Calculated properties

With r²SCAN+rVV10, we obtain for SbSeBr (space group Pnma) an electron effective mass mn* (density of states) of 1.1 m0, a Nc at 300 K of 2.8e+19 cm^-3, a spacing of the two lowest CBs of 0.00 eV, a hole effective mass mp* of 0.87 m0, a density-of-states mass md* for holes of 1.3 m0 and an effective density of states in the valence band at 300 K of 3.7e+19 cm^-3.